{"compound": "dissociative attachment process e + CF3CO → O + CF3C⁻ in the gas phase", "system": "parent molecule: trifluoroacetyl radical", "method": "PBE0-D3(BJ)//ωB97X-D3(BJ)", "remark": "not checked against measurements", "thermochemical threshold energy at 0 K [eV]": 5.49}
{"compound": "the gas-phase dissociative electron attachment e⁻ + RuH2F2 → RuHF2 + H⁻", "method": "ωB97M-V//ωB97X-D3(BJ)", "remark": "not checked against measurements", "thermochemical threshold energy at 0 K [eV]": 1.61}
{"compound": "the gas-phase dissociative electron attachment e⁻ + GeCl2(NCMe) → GeCl2⁻ + MeCN", "system": "NCMe: acetonitrile", "method": "CCSD(T)//ωB97X-D3(BJ)", "remark": "not checked against measurements", "thermochemical threshold energy at 0 K [eV]": -0.98}
{"compound": "loss of H⁻ from BHBr2 on gas-phase electron attachment to leave neutral BBr2", "method": "r²SCAN-D4//ωB97X-D3(BJ)", "remark": "not checked against measurements", "thermochemical threshold energy at 0 K [eV]": 3.48}